Computed values

At the r2SCAN+rVV10 level, CuNb<sub>2</sub>Te<sub>4</sub> [P3m1] shows a layer net moment of 0.58 μB per formula unit, a layer thickness between outermost nuclei of 10.89 Å, a layer strain when freed of 0.0 %, a layer spacing in the crystal of 14.21 Å and a shortest contact between layers of 3.99 Å. At the r2SCAN+U+rVV10 level, F<sub>2</sub>MoO [Immm] shows a layer net moment of 2 μB per formula unit, a layer thickness between outermost nuclei of 2.53 Å, a layer spacing in the crystal of 4.19 Å and a shortest contact between layers of 2.92 Å. At the r2SCAN+rVV10 level, U(BH4)4 [Cmcm] shows a layer net moment of 2 μB per formula unit, a layer thickness between outermost nuclei of 7.18 Å, a layer spacing in the crystal of 5.80 Å and a shortest contact between layers of 2.45 Å. At the r2SCAN+U+rVV10 level, MnBr2 [P-3m1] shows a layer net moment of 5 μB per formula unit, a layer thickness between outermost nuclei of 3.04 Å, a layer strain when freed of 0.0 %, a layer spacing in the crystal of 6.24 Å and a shortest contact between layers of 3.91 Å. At the r2SCAN+rVV10 level, CoISe [Pmmn] shows a layer net moment of 0.05 μB per formula unit, a layer thickness between outermost nuclei of 5.75 Å, a layer strain when freed of -0.3 %, a layer spacing in the crystal of 8.46 Å and a shortest contact between layers of 4.04 Å. According to r2SCAN+rVV10, Y2N [R-3m] has a layer net moment of 2.62 μB per formula unit, a layer thickness between outermost nuclei of 2.64 Å, a layer strain when freed of -0.5 %, a layer spacing in the crystal of 5.89 Å and a shortest contact between layers of 3.83 Å. At the r2SCAN+rVV10 level, MnSbTe<sub>4</sub> [C2/m] shows a layer net moment of 2.69 μB per formula unit, a layer thickness between outermost nuclei of 3.41 Å, a layer spacing in the crystal of 5.94 Å and a shortest contact between layers of 3.40 Å. According to r2SCAN+U+rVV10, Cl<sub>6</sub>MgMn [C2] has a layer net moment of 3 μB per formula unit, a layer thickness between outermost nuclei of 2.68 Å, a layer spacing in the crystal of 5.74 Å and a shortest contact between layers of 3.56 Å. At the r2SCAN+U+rVV10 level, F<sub>12</sub>NiV<sub>2</sub> [P-1] shows a layer net moment of 2 μB per formula unit, a layer thickness between outermost nuclei of 7.00 Å, a layer strain when freed of 0.0 %, a layer spacing in the crystal of 8.05 Å and a shortest contact between layers of 2.80 Å. According to r2SCAN+rVV10, Cl<sub>2</sub>Cu<sub>3</sub>H<sub>6</sub>O<sub>6</sub>Zn [P-3m1] has a layer net moment of 3 μB per formula unit, a layer thickness between outermost nuclei of 4.02 Å, a layer strain when freed of 0.0 %, a layer spacing in the crystal of 5.69 Å and a shortest contact between layers of 2.27 Å. According to r2SCAN+rVV10, Ag<sub>2</sub>Cl<sub>6</sub>Rh [R-3] has a layer net moment of 1 μB per formula unit, a layer thickness between outermost nuclei of 2.73 Å, a layer strain when freed of -0.5 %, a layer spacing in the crystal of 5.43 Å and a shortest contact between layers of 3.46 Å. At the r2SCAN+rVV10 level, CaMn<sub>8</sub>S<sub>16</sub> [P-3m1] shows a layer net moment of 26 μB per formula unit, a layer thickness between outermost nuclei of 9.31 Å, a layer strain when freed of -0.4 %, a layer spacing in the crystal of 12.05 Å and a shortest contact between layers of 3.41 Å.